DFT results

Within r²SCAN+rVV10, K<sub>3</sub>Ag<sub>2</sub>AuBi<sub>2</sub> (C2/m, monoclinic) is found to have an E<sub>form</sub> of -0.35 eV/atom.
Within r²SCAN, MoCrReB6 (P3m1) (no spin) is found to have an E<sub>form</sub> of -0.40 eV/atom.
KNi2AlO6 (P1) was studied in r²SCAN+rVV10, where its E<sub>form</sub> equals -1.79 eV/atom.
ScMn<sub>3</sub>FeIr<sub>5</sub> (I4<sub>1</sub>md, tetragonal) was studied in PBE, where its E<sub>form</sub> equals -0.33 eV/atom.
KMoOCl<sub>4</sub> (P4, tetragonal) was studied in r²SCAN+U+rVV10, where its E<sub>form</sub> equals -1.57 eV/atom.
Within r²SCAN+rVV10, MgScReO<sub>6</sub> (P-1, triclinic) is found to have an E<sub>form</sub> of -2.58 eV/atom.
YIrGa (Pnma, orthorhombic) was studied in r²SCAN, where its E<sub>form</sub> equals -0.94 eV/atom.
Within r²SCAN+rVV10, RbPbF3 (R3c) is found to have an E<sub>form</sub> of -2.71 eV/atom.
Within r²SCAN, β-MnS is found to have an E<sub>form</sub> of -1.12 eV/atom. Measurements on it find a formation enthalpy of -47.6 kcal/mol (β, sphalerite, 298 K).
Rh<sub>5</sub>Ga<sub>2</sub>Sn (Pbam, orthorhombic) was studied in r²SCAN, where its E<sub>form</sub> equals -0.46 eV/atom.
Sc2Os (I4/mmm) was studied in r²SCAN, where its E<sub>form</sub> equals -0.44 eV/atom.
Ti(TeO<sub>3</sub>)<sub>2</sub> (P2<sub>1</sub>, monoclinic) was studied in r²SCAN, where its E<sub>form</sub> equals -1.81 eV/atom.